Computed values

## tetragonal perovskite PbVO3, ferromagnetic
WC results
near-Fermi-level density of states (DOS, window half-width ≈ 0.4 eV): 0.349 states/eV per atom
spin polarization P close to the Fermi level: 94.11 %
maximum atom-resolved spin moment: 0.778 μ_B